Simulation summary

formula  symmetry  case  functional  remark  result
tetragonal LaNiSb2  P4/nmm  -  LDA  doubtful: it includes the strain energy of another functional's geometry  formation enthalpy -0.79 eV/atom
Fe6CoPt2Ni  P4mm  at 5 GPa  r²SCAN  -  net magnetization 2.10 μ_B/atom
anti-CdCl2-type Y2C  -  +2.25% shear strain between [11-20] and [0001]  vdW-DF-C09  -  DOS within ~0.2 eV of EF 0.924 states/eV per atom; mean magnitude of the group velocity on the Fermi surface 2.259 10⁵ m/s; E_strain 0.455 meV atom⁻¹; shearing stress (τ) 0.295 GPa
BaIn4As2  C2/m  -  r²SCAN  -  calculated bandgap 0.00 eV